As₆CaO₂₄Th₄ in P1
functional: r2SCAN meta-GGA
ρ: 5.61 g/cc
E_hull (compound itself excluded from the hull): 3 meV per atom
cohesive energy (E_coh): 5.66 eV/atom